In3As2Sb (Cmc21), (110) surface, 8.6 Å film by DFT (r2SCAN) → mean distance to the nearest neighbour 2.640 Å, distance between the film's outermost nuclei 8.468 Å, shortest distance between two atoms 2.569 Å
Ca3N2 (10-11) (P-3m1), 14.8 Å thick layer by hybrid DFT (HSE06) → mean distance to the nearest neighbour 2.380 Å, distance between the film's outermost nuclei 13.98 Å, shortest distance between two atoms 2.283 Å
Nb8Mo (110) (I4/mmm), 13.8 Å thick layer by DFT (r2SCAN) → mean distance to the nearest neighbour 2.780 Å, distance between the film's outermost nuclei 11.47 Å, shortest distance between two atoms 2.710 Å
ScFe4Si2 (P42/mnm), (001) surface, 5.6 Å film by DFT (PBEsol) → mean distance to the nearest neighbour 2.373 Å, distance between the film's outermost nuclei 3.979 Å, shortest distance between two atoms 2.299 Å
Fe4PdNi7 (001) (P-1), 18.4 Å thick layer by DFT (r2SCAN) → mean distance to the nearest neighbour 2.440 Å, distance between the film's outermost nuclei 16.57 Å, shortest distance between two atoms 2.399 Å
L12 Pd3Cu (111), 11.0 Å thick layer by DFT (r2SCAN) → mean distance to the nearest neighbour 2.681 Å, distance between the film's outermost nuclei 8.847 Å, shortest distance between two atoms 2.661 Å
AgAsS (Pnma), (001) surface, 14.8 Å film by DFT (r2SCAN) → mean distance to the nearest neighbour 2.290 Å, distance between the film's outermost nuclei 13.91 Å, shortest distance between two atoms 2.127 Å
LaCr2P2 (I4/mmm), (101) surface, 7.1 Å film by DFT (PBEsol) → mean distance to the nearest neighbour 2.416 Å, distance between the film's outermost nuclei 5.948 Å, shortest distance between two atoms 2.287 Å
Pt4NiCu4, thin (001)-oriented layer, ≈7-Å-thick layer with the outermost Cu substituted by Au, indices in the ordered crystal's lattice basis by DFT (PBEsol) → mean distance to the nearest neighbour 2.612 Å, height between the outermost atoms 5.981 Å, distance from a replaced site to the nearest atom of the rest of the film 2.667 Å
Ni5SnAs2, (001) film, about 11 Å thick (on the ordered crystal's own axes), with P for the outermost As by DFT (PBEsol) → mean distance to the nearest neighbour 2.311 Å, height between the outermost atoms 9.769 Å, distance from a replaced site to the nearest atom of the rest of the film 2.169 Å
Ag6ZnGa5 (010) (C2/m), 8.7 Å thick layer by DFT (r2SCAN) → mean distance to the nearest neighbour 2.730 Å, distance between the film's outermost nuclei 7.300 Å, shortest distance between two atoms 2.689 Å
Sc4Ga2O (100) (I4/mmm), 4.2 Å thick layer by DFT (r2SCAN) → mean distance to the nearest neighbour 2.400 Å, distance between the film's outermost nuclei 2.729 Å, shortest distance between two atoms 2.105 Å
Rh4Cu (10-11) (R-3m), 6.9 Å thick layer by DFT (r2SCAN) → mean distance to the nearest neighbour 2.557 Å, distance between the film's outermost nuclei 5.993 Å, shortest distance between two atoms 2.547 Å
CdZn2O3 (100) (I-4m2), 6.6 Å thick layer by hybrid DFT (HSE06) → mean distance to the nearest neighbour 1.953 Å, distance between the film's outermost nuclei 5.105 Å, shortest distance between two atoms 1.867 Å
HfZn8 (100) (I4/mmm), 8.3 Å thick layer by DFT (r2SCAN) → mean distance to the nearest neighbour 2.569 Å, distance between the film's outermost nuclei 7.034 Å, shortest distance between two atoms 2.497 Å
Ti3TaIn2 (P-3m1), (10-10) surface, 12.1 Å film by DFT (r2SCAN) → mean distance to the nearest neighbour 2.787 Å, distance between the film's outermost nuclei 10.78 Å, shortest distance between two atoms 2.721 Å
CuClI (100) (P-1), 8.1 Å thick layer by DFT (r2SCAN) → mean distance to the nearest neighbour 2.328 Å, distance between the film's outermost nuclei 7.500 Å, shortest distance between two atoms 2.197 Å
Mn2GeSe4 (I-42m), (101) surface, 10.1 Å film by DFT (r2SCAN) (remark: not the ground state) → mean distance to the nearest neighbour 2.396 Å, distance between the film's outermost nuclei 9.178 Å, shortest distance between two atoms 2.308 Å
LaCuCoP2 (100) (I-4m2), 5.9 Å thick layer by DFT (PBEsol) → mean distance to the nearest neighbour 2.349 Å, distance between the film's outermost nuclei 4.459 Å, shortest distance between two atoms 2.132 Å
InGa3TeSe3 (Cm), ultrathin sheet, 2-layer slab by HSE06+D3 → mean distance to the nearest neighbour 2.516 Å, height between the outermost atoms 13.79 Å, mean spacing of the layers 8.549 Å
Ti4AuGaC2 (11-20) (P-6m2), 7.6 Å thick layer by DFT (r2SCAN) → mean distance to the nearest neighbour 2.221 Å, distance between the film's outermost nuclei 6.569 Å, shortest distance between two atoms 2.011 Å
Y6CoCu5 (001) (Immm), 7.2 Å thick layer by DFT (r2SCAN) → mean distance to the nearest neighbour 2.859 Å, distance between the film's outermost nuclei 4.756 Å, shortest distance between two atoms 2.793 Å
SnAs (P63/mmc), (10-10) surface, 10.3 Å film by DFT (r2SCAN) → mean distance to the nearest neighbour 2.829 Å, distance between the film's outermost nuclei 9.212 Å, shortest distance between two atoms 2.780 Å
ZrPtGe (11-20) (P6_3mc), 8.6 Å thick layer by DFT (r2SCAN) → mean distance to the nearest neighbour 2.597 Å, distance between the film's outermost nuclei 6.887 Å, shortest distance between two atoms 2.445 Å
CuNb2O6 (P-1), (100) surface, 7.3 Å film by hybrid DFT (HSE06) (remark: not the ground state) → mean distance to the nearest neighbour 1.841 Å, distance between the film's outermost nuclei 5.858 Å, shortest distance between two atoms 1.773 Å
CdHg4SeTe4 (010) (Imm2), 9.1 Å thick layer by DFT (r2SCAN) → mean distance to the nearest neighbour 2.733 Å, distance between the film's outermost nuclei 7.710 Å, shortest distance between two atoms 2.600 Å
NbCrSi (10-10) (P-62m), 22.8 Å thick layer by DFT (PBEsol) → mean distance to the nearest neighbour 2.454 Å, distance between the film's outermost nuclei 21.32 Å, shortest distance between two atoms 2.317 Å
PdF4 (Cmce), ultrathin sheet, 1 ML by r2SCAN+D3(BJ) → mean distance to the nearest neighbour 1.913 Å, height between the outermost atoms 3.025 Å, lattice constant a 4.646 Å, lattice constant b 5.383 Å
TaW5Mo6 (001) (Immm), 20.1 Å thick layer by DFT (r2SCAN) → mean distance to the nearest neighbour 2.705 Å, distance between the film's outermost nuclei 17.91 Å, shortest distance between two atoms 2.634 Å
YB (100) (Cmcm), 8.8 Å thick layer by DFT (r2SCAN) → mean distance to the nearest neighbour 2.117 Å, distance between the film's outermost nuclei 7.156 Å, shortest distance between two atoms 1.633 Å
Sc4AsSe3 (100) (I4/mmm), 5.4 Å thick layer by DFT (r2SCAN) → mean distance to the nearest neighbour 2.705 Å, distance between the film's outermost nuclei 3.212 Å, shortest distance between two atoms 2.677 Å
Mg3Ir2Ag (P4/mmm), (110) surface, 4.5 Å film by DFT (r2SCAN) → mean distance to the nearest neighbour 2.674 Å, distance between the film's outermost nuclei 3.502 Å, shortest distance between two atoms 2.593 Å